First-principles data

transition-state theory on r2SCAN+rVV10 predicts that the reaction O-H* + Ru(cymene)(chd) → O-Ru(chd)(cymene·H)* (Ru(cymene)(chd) = (1,3-cyclohexadiene)(p-cymene)ruthenium) on TiN(111) with θ(O) = 1 at the next N sites and θ(H) = 1/3 on top of the O (in-plane cell area 0.93 nm², pressure of the gas 10 Pa) (remark: this method missed its lab check on sticking probabilities; crowded by its periodic images; from a constrained structure, not a true saddle; with estimated vibrations) has a log10(A / s⁻¹) for the reaction from the adsorbed state at 250 °C of 13.1 and a lg(k/s⁻¹) for the reaction starting from the adsorbed state, 250 °C of 1.3. transition-state theory on r2SCAN+rVV10 predicts that the reaction O-H* + HfCl4 → O-HfCl3* + HCl at a full inhibitor layer of benzoic acid (bound by PhCOOH + OH* → C7H5O2* + H2O; 5.0 per nm²) on amorphous HfO2 with 6.7 OH per nm² (1.19 nm² cell, gas at 10 Pa) (remark: not checked against measurements; from a constrained structure, not a true saddle; one patch of a glass that a learned potential made; with estimated vibrations) has a log10(A / s⁻¹) for the reaction from the adsorbed state at 250 °C of 11.4 and a lg(k/s⁻¹) for the reaction starting from the adsorbed state, 250 °C of -25.1. transition-state theory on r2SCAN+rVV10 gives the reaction [C8H20NSi]* + Hf(NMe2)4 → NMe2* + [C8H20NSi]Hf(NMe2)3* (Hf(NMe2)4 = tetrakis(dimethylamido)hafnium) at a full inhibitor layer of butyl(dimethylamino)dimethylsilane (bound by SiMe2(nBu)(NMe2) → SiC8H20N* + ½ H2; 1.9 per nm²), less one molecule per cell, on bare Ru(0001) (1.57 nm² cell, gas at 10 Pa) (remark: not checked against measurements; from a constrained structure, not a true saddle; with estimated vibrations) a log10(A / s⁻¹) for the reaction from the adsorbed state at 250 °C of 13.1 and a lg(k/s⁻¹) for the reaction starting from the adsorbed state, 250 °C of -14.0. transition-state theory on r2SCAN+rVV10 gives the reaction Hf(NMe2)4 → C8H23HfN4* + H* (by C-H scission; Hf(NMe2)4 = tetrakis(dimethylamido)hafnium) at a full inhibitor layer of butyltrihydroxysilane (bound by Si(nBu)(OH)3 → SiC4H11O3* + ½ H2; 5.4 per nm²), less one molecule per cell, on bare tungsten(110) (in-plane cell area 1.48 nm², pressure of the gas 10 Pa) (remark: not checked against measurements; from a constrained structure, not a true saddle; the reference layer relaxed to a lower form; with estimated vibrations) a log10(A / s⁻¹) for the reaction from the adsorbed state at 250 °C of 8.5 and a lg(k/s⁻¹) for the reaction starting from the adsorbed state, 250 °C of -36.5. transition-state theory on r2SCAN+rVV10 predicts that the reaction [C4H9S]* + Ru(tmm)(CO)3 → [C4H9S]Ru(tmm)(CO)2* + CO (Ru(tmm)(CO)3 = tricarbonyl(trimethylenemethane)ruthenium) at a full inhibitor layer of butanethiol (bound by BuSH → C4H9S* + ½ H2; 6.1 per nm²), less one molecule per cell, on bare copper(111) (in-plane cell area 1.48 nm², pressure of the gas 10 Pa) (remark: not checked against measurements; a higher saddle may lie on the way; from a constrained structure, not a true saddle; with estimated vibrations) has a log10(A / s⁻¹) for the reaction from the adsorbed state at 250 °C of 12.6, a lg(k/s⁻¹) for the reaction starting from the adsorbed state, 250 °C of -15.1 and a log10 of the reaction probability at 250 °C of -28.3. transition-state theory on r2SCAN+rVV10 gives the reaction O-[C3H9Si]* + Y(MeCp)3 → O-Y(MeCp)2* + [C3H9Si]MeCp (Y(MeCp)3 = tris(methylcyclopentadienyl)yttrium) at a full inhibitor layer of (dimethylamino)trimethylsilane (bound by SiMe3(NMe2) + H* → SiC3H9* + C2H7N; 2.8 per nm²), less one molecule per cell, on amorphous SiO2 with 4.1 OH per nm² (1.45 nm² cell, gas at 10 Pa) (remark: not checked against measurements; a higher saddle may lie on the way; from a constrained structure, not a true saddle; one patch of a glass that a learned potential made; the slab has a lower form; with estimated vibrations) a log10(A / s⁻¹) for the reaction from the adsorbed state at 250 °C of 11.1 and a lg(k/s⁻¹) for the reaction starting from the adsorbed state, 250 °C of -21.5.